{"compound": "CsCaSbCl6", "space_group": "P312, trigonal", "method": "PBEsol", "GH [GPa]": 4.37, "VRH-averaged elastic modulus E [GPa]": 11.78, "elastic stiffness constant C11 [GPa]": 24.00, "elastic stiffness constant C12 [GPa]": 15.34, "elastic stiffness constant C13 [GPa]": 9.23}
{"compound": "Sc2HfWO", "space_group": "P4/mmm", "method": "CHGNet 0.3.0 (machine-learned potential)", "GH [GPa]": 25.59, "VRH-averaged elastic modulus E [GPa]": 71.66, "elastic stiffness constant C11 [GPa]": 167.9, "elastic stiffness constant C12 [GPa]": 74.54, "elastic stiffness constant C13 [GPa]": 113.9, "elastic stiffness constant C33 [GPa]": 138.4}
{"compound": "Na6OPo2", "space_group": "P-3m1", "method": "PET-MAD-S 1.6 (machine-learned potential)", "GH [GPa]": 14.38, "VRH-averaged elastic modulus E [GPa]": 35.63, "elastic stiffness constant C11 [GPa]": 46.11, "elastic stiffness constant C12 [GPa]": 12.48, "elastic stiffness constant C13 [GPa]": 14.17, "elastic stiffness constant C33 [GPa]": 32.96}
{"compound": "Sc2RuZn2", "space_group": "I4/mmm", "method": "PET-OMat-S (machine-learned potential)", "GH [GPa]": 40.33, "VRH-averaged elastic modulus E [GPa]": 106.2, "elastic stiffness constant C11 [GPa]": 164.7, "elastic stiffness constant C12 [GPa]": 60.82, "elastic stiffness constant C13 [GPa]": 82.76, "elastic stiffness constant C33 [GPa]": 102.6}